DFT results

| crystal | space group | system | theory | remark | result |
|---|---|---|---|---|---|
| tetragonal NbAl3 | I4/mmm | cobalt impurity atoms dissolved, element-rich limits at μi = μi(pure element) or where a vacancy formation energy reaches zero, other compounds neglected | PBEsol on r²SCAN geometries | the same calculation in r2SCAN missed its lab check | Nb-rich equilibrium activation enthalpy of diffusion via V_Al, with its most stable site as the zero of energy 3.16 eV; Q (V_Al mechanism, equilibrium, Al-rich, from the most stable site) 5.02 eV |
| tetragonal CuAl2 | I4/mcm | bismuth impurity atoms dissolved, element-rich limits at μi = μi(pure element) or where a vacancy formation energy reaches zero, other compounds neglected | optB86b-vdW on r²SCAN geometries | the same calculation in r2SCAN missed its lab check; this route is in doubt | Cu-rich equilibrium activation enthalpy of diffusion via V_Al, with its most stable site as the zero of energy 1.54 eV; Q (V_Al mechanism, equilibrium, Al-rich, from the most stable site) 1.78 eV |
| RuAl | Pm-3m | dissolved Rh, rich limits set by the pure elements or spontaneous vacancies, ignoring other compounds | RPBE on r²SCAN geometries | the same calculation in r2SCAN missed its lab check; this route is in doubt | Ru-rich equilibrium activation enthalpy of diffusion via V_Al, with its most stable site as the zero of energy 6.76 eV; Q (V_Al mechanism, equilibrium, Al-rich, from the most stable site) 10.57 eV |
| PtAl2 | Fm-3m | dissolved Pd, rich limits set by the pure elements or spontaneous vacancies, ignoring other compounds | r²SCAN | this method missed its lab check | Pt-rich equilibrium activation enthalpy of diffusion via V_Al, with its most stable site as the zero of energy 1.91 eV; Q (V_Al mechanism, equilibrium, Al-rich, from the most stable site) 6.33 eV |
| cubic AuAl2 | Fm-3m | titanium impurity atoms dissolved, element-rich limits at μi = μi(pure element) or where a vacancy formation energy reaches zero, other compounds neglected | r²SCAN | this method missed its lab check | Au-rich equilibrium activation enthalpy of diffusion via V_Al, with its most stable site as the zero of energy 2.32 eV; Q (V_Al mechanism, equilibrium, Al-rich, from the most stable site) 3.05 eV |